DFT results

The reaction ZnEt* → Zn* + Et* (further dissociation; following ZnEt2 → ZnEt* + Et*; the grafted Zn is bonded to two O of the surface) on bare anatase TiO₂ (101) slab (1.16 nm² simulation cell) was studied in r2SCAN+rVV10, where its d(C–Ti) at the TS (bond formed) equals 2.14 Å, its R(Zn-C) in the transition-state geometry, bond broken equals 2.95 Å and its lower bound on the size of the imaginary frequency along the reaction coordinate at the TS equals 48 cm-1.